Simulation summary

DFT (PBEsol) predicts that Zn$_{3}$Zr (I4/mmm) has a heat of formation of -0.2 eV per atom. DFT (PBEsol) predicts that NiAs-type CrSb (+3.6% biaxial strain parallel to (10$\bar{1}$0)) has a density of electronic states g(E) within roughly 0.2 eV on either side of the Fermi level of 0.574 states/eV per atom, a mean Fermi velocity ⟨v$_{F}$⟩ of 4.586 10⁵ m/s, a spin polarization around the Fermi energy of 29.52 %, a largest local spin magnetic moment μ$_{spin}$ of 2.789 μB, an E$_{strained}$ − E$_{unstrained}$ of 20.12 meV/atom and an average of the two in-plane principal stresses (tension taken as positive) of 4.590 GPa. Experimentally, unstrained CrSb (P63/mmc) has an ordered moment of 2.7 μB (for Cr, 298 K, neutron diffraction).